DFT-r2SCAN gives orthorhombic Ba₃Au₈ (Immm) a width of hyperbolic range of 0.00 eV and a mean interband ε2 from 800 to 2500 nm of 27.
DFT-r2SCAN gives Ba3SrGa3 (P63/mmc) a field gradient Vzz (Sr) of 2.71 ×10²¹ V/m², a field gradient's asymmetry (Sr) of 0.00, a quadrupole coupling size (Sr) of 20.0 MHz and a highest NQR line (Sr) of 3.34 MHz.